First-principles data

When N(ads) on the Ir (100) facet (N at its most stable site, 1.7 atoms/nm²) is calculated with rev-vdW-DF2 (remark: this method missed its lab check on pure metals; the real surface reconstructs, unlike this one), the adsorption energy for NH3(g) + * → N* + 3/2 H2(g) (negative if exothermic) is 0.66 eV.
We ran r2SCAN meta-GGA on an In atom (bonded to 6 O; 3.52 Å from the defect) at an O vacancy holding one H (charge -1; as H on metal; the missing O was bonded to 1 In, 2 Ga and 1 Zn; nearest metals Ga at 1.8 Å, In at 2.0 Å, In at 2.2 Å, Zn at 2.5 Å and In at 3.2 Å) in amorphous In-Ga-Zn oxide (In:Ga:Zn = 1:2:1) (remark: not checked against measurements; a learned potential made the glass; the structure isn't a minimum in HSE06; metals trap two of the electrons, and in HSE06 such forms are almost never as stable as charge +1; without the cell's charged background, about 0.2 eV higher per unit of positive charge; with the core hole its sign may differ) and found that its initial-state indium 1s core-electron binding energy minus its mean value in the film without defects is 0.35 eV and its initial-state chemical shift of the In 1s XPS binding energy from the same atom's defect-free value is 0.06 eV.
When a native oxygen interstitial adjacent to a native oxygen interstitial in ordered Hf0.5Zr0.5O2 (space group Pc, #7) (polar orthorhombic phase, Hf and Zr in alternate (001) planes, charge -1, spin 1/2, about C1 symmetry, nucleus: O with 1 O at 2.01 Å, 2 Zr at 2.06 to 2.10 Å and 1 Hf at 2.31 Å, part of the defect, 2.01 Å from the atom with the most spin) is calculated with r2SCAN on HSE06 geometries (remark: this charge is never the stable one; in a test radical the isotropic part was over 25% off the all-electron value), the ¹⁷O A_iso is -98.1 MHz and the axial component of the ¹⁷O hyperfine tensor, (A∥ − A_iso)/2 is -60.3 MHz.
We ran r2SCAN-D4//ωB97X-D3(BJ) on the gas-phase dissociation ZnH(OEt) → Zn(OEt) + H (remark: not checked against measurements) and found that its bond dissociation energy (BDE) at 0 K is 3.37 eV.
When a Ga atom (bonded to 4 O; 3.34 Å from the defect) at an O vacancy holding two H (charge 0; as two H on metals; the missing O was bonded to 1 Ga and 2 Zn; nearest metals Zn at 1.5 Å, Zn at 2.7 Å, Zn at 2.8 Å, Zn at 3.5 Å and Ga at 3.5 Å) in amorphous InGaZnO4 is calculated with r2SCAN meta-GGA (remark: such values missed their lab check; a learned potential made the glass; the structure isn't a minimum in HSE06; includes a lasting rearrangement of the glass), the ⁷¹Ga quadrupolar coupling constant C_Q is 6.1 MHz and the ηQ is 0.60.
We ran ωB97M-V/SMD//B3LYP-D4 on the reaction of Si(OH)3-NH2 (SiN cluster model) with liquid water to break the Si-N bond (associative mechanism, in pure water, 4 extra water molecules treated explicitly) (remark: this method missed its lab check; the change with temperature is unreliable; ωB97M-V's Si-N barriers are far below those from measured etch rates) and found that its effective activation Gibbs energy at 80 °C (maximum rise above the lowest preceding minimum, reactants included) is 67.4 kJ/mol, its log₁₀(k_TST/s⁻¹) per bond (pure H₂O, 80 °C) is 2.9, its effective activation Gibbs energy at 160 °C (maximum rise above the lowest preceding minimum, reactants included) is 84.7 kJ/mol and its log₁₀(k_TST/s⁻¹) per bond (pure H₂O, 160 °C) is 2.7.
We ran r2SCAN+rVV10 on the band of the C-H stretch of CH2 bonded to C and N (the lower in wavenumber of 2 such; 5 modes per cell) at the reacting site after the step N-H* + Hf(NEtMe)4 → N-Hf(NEtMe)3* + HNEtMe on α-cristobalite SiO2(101) with 4.9 NH2 per nm² (1.6 nm² cell) (remark: such values missed their lab check in r2SCAN+rVV10; one of several forms of this termination; the product may have lower forms) and found that its intensity-weighted band center in the harmonic approximation is 2919 cm⁻¹, its anharmonic wavenumber estimated from a Morse potential is 2779 cm⁻¹ and its harmonic band position after H → D exchange is 2140 cm⁻¹.
We ran optB88-vdW//rev-vdW-DF2 on the dissociation of SiF2* into SiF* and F* on Si-terminated hexagonal MoSi2(10-11) (remark: the same calculation in rev-vdW-DF2 missed its lab check) and found that its energy barrier for the surface reaction from the adsorbed initial state is 0.41 eV and its ETS − E(gas-phase reactant) is -1.70 eV.
When an In atom (bonded to 5 O; to 6 O without the defect; 2.61 Å from the defect) at an O vacancy (charge 0; the missing O was bonded to 3 In and 1 Zn; nearest metals In at 1.8 Å, Zn at 2.4 Å, In at 2.6 Å, In at 2.7 Å and In at 3.0 Å) in a-In-Zn-O (cation ratio In:Zn = 5:1) is calculated with HSE06 on r2SCAN geometries (remark: such values missed their lab check, which had only other elements; a learned potential made the glass; it may ionize in a larger cell), the ¹¹⁵In C_Q is 154 MHz.
When an In atom (with a share of the trapped electrons; neighbours O at 2.08, 2.11 and 2.17 Å; nearest metal In at 2.69 Å; 2.64 Å from the defect) at an O vacancy holding one H (charge -1; as H on metal; the missing O was bonded to 3 In; nearest metals In at 2.1 Å, In at 2.2 Å, In at 2.3 Å, In at 2.6 Å and In at 3.6 Å) in In-Ga-Zn oxide (amorphous, 10:1:1 metal atomic ratio) is calculated with LAK on r2SCAN geometries (remark: such values missed their lab check, which had only other elements; a learned potential made the glass; it may ionize in a larger cell; metals trap two of the electrons, and in HSE06 such forms are almost never as stable as charge +1), the ¹¹⁵In C_Q is 95 MHz and the ηQ is 0.55.
When the gas-phase pre-insertion complex of MoCl5 and SiF2 leading to Mo(SiClF2)Cl4 (calculated as a doublet) is calculated with r2SCAN-D4//ωB97X-D3(BJ) (remark: not checked against measurements), the enthalpy at 298 K with respect to the infinitely separated reactants is -33.5 kJ/mol.
When Si2 adsorbed on Al-terminated Al3Ti(110) is calculated with RPBE//rev-vdW-DF2 (remark: the same calculation in rev-vdW-DF2 missed its lab check), the formation energy referenced to gas-phase SiH4 and H2 is 0.07 eV.